| Compound | Symmetry | Case | Theory | Distance from Zn to C (the 4 nearest C) [Å] | Stretching force constant between Zn and C (the 4 nearest C) [eV/Å²] | Distance from Zn to Si (the 6 nearest Si) [Å] | Stretching force constant between Zn and Si (the 6 nearest Si) [eV/Å²] |
|---|---|---|---|---|---|---|---|
| 4H-SiC | P63mc, No. 186 | zinc at an interstitial site (Zn_i), 4H polytype, charge +2 | HSE06 hybrid DFT | 1.94 | 11.6 | 2.34 | 8.1 |